{"compound": "moganite (SiO2)", "space_group": "C2/c", "system": "Sb on Si's site", "method": "the study of a defect in HSE06 (with r2SCAN's lattice and size correction)", "defect's donor level by HSE06, below the conduction-band bottom [eV]": 4.22, "defect's acceptor level by HSE06, above the valence-band top [eV]": 4.36, "defect's deepest level by HSE06, from the nearer band edge [eV]": 3.59}